{"formula": "GdAlO3 perovskite", "xc": "r2SCAN meta-GGA", "remark": "without scattering by spins", "lattice thermal conductivity along a at 300 K by the Boltzmann equation in r2SCAN [W/(m K)]": 8.64, "lattice thermal conductivity along b at 300 K by the Boltzmann equation in r2SCAN [W/(m K)]": 9.99, "lattice thermal conductivity along c at 300 K by the Boltzmann equation in r2SCAN [W/(m K)]": 11.08, "mean lattice thermal conductivity with one isotope of each element at 300 K by the Boltzmann equation in r2SCAN [W/(m K)]": 9.98, "lattice thermal conductivity in its best direction at 300 K by the Boltzmann equation in r2SCAN [W/(m K)]": 11.08}
{"formula": "Pd2Ga2O7", "sg": "C2/m", "xc": "r2SCAN meta-GGA", "volume [Å³/atom]": 12}